Ca₂SrN₂ (space group P3̄m1) | r2SCAN meta-GGA | CBM effective mass 0.28 m₀
ordered AlAs₀.₄Sb₀.₆ (space group R3m) | AM05 (remark: doubtful: it includes the strain energy of another functional's geometry) | E_form -0.17 eV per atom
PdScSi (space group P6₃/mmc) | r2SCAN meta-GGA | calculated density 6.030 g/cm3 | mean nearest-neighbour distance 2.613 angstrom | unit-cell parameter a 4.260 angstrom | c-axis lattice parameter 6.290 angstrom | mean bond length between the Sc site and its 12 nearest neighbours 2.919 angstrom
Al₂Ga₅InAs₈ (space group R3m) | GFN1-xTB (tight binding) | cell volume per atom 23.6 A^3/atom
Ga₂IrSc (space group Cmcm), +1.5% uniaxial deformation along [010] | PET-OMat-S (machine-learned potential) | E(ε) − E(0) 1.420 meV atom⁻¹ | uniaxial normal stress (compression negative) 1.755 GPa
Mo₂VNb (space group P4/mmm) | DFT (PBEsol) | cell volume per atom 15.2 A^3/atom
Tl2CdZnF6 (space group P4/mmm), -1.2% biaxial strain in the (001) plane | HSE06 hybrid DFT | computed band gap 5.18 eV
V2Ni4Al3Ga3 (space group I4/mmm) | r2SCAN meta-GGA | cell volume per atom 12.5 A^3/atom
GaIn₂P₃ (space group I4̄m2) | evGW@r²SCAN | computed lowest direct bandgap 1.779 eV
NiSc₂Mg₂ (space group I4/mmm), +1% (001) biaxial strain | r2SCAN meta-GGA | strain perpendicular to the (001) plane -1.068 %
tungsten(VI) oxide (space group P4̄2₁m), under biaxial strain of +1.5% in the (001) plane, other dimensions fixed | B3LYP | computed band gap 3.21 eV; vs observed: unstrained WO3 (phase not stated): band gap 2.7 eV (indirect, approximate)
Sc3C2 (space group P-3m1) | AM05 | density of electronic states g(E) within roughly 0.2 eV on either side of the Fermi level 0.460 states/eV per atom | directionally averaged bare plasma frequency 1.827 eV | in-plane Drude plasma frequency 2.226 eV | Drude plasma energy ħω_p along the c axis 0.321 eV | ρ_0λ averaged over transport directions 35.77 10⁻¹⁶ Ω m² | basal-plane ρλ 24.20 10⁻¹⁶ Ω m²
CaB₂SiO₆ (space group R3̄), under biaxial strain of +2% in the (112̄0) plane, other dimensions fixed | RS-DDH | computed lowest direct bandgap 9.433 eV
D022 TiAl3 (space group I4/mmm) | r²SCAN-L | E_form -0.43 eV per atom; vs observed: formation enthalpy -34 kcal/mol
Zr₂CO (space group R3̄m), +1% uniaxial deformation along [0001] | DFT (PBEsol) | computed band gap 0.00 eV
La6SbAs2Te3 (space group C2/m) | r2SCAN meta-GGA | E_form -1.80 eV per atom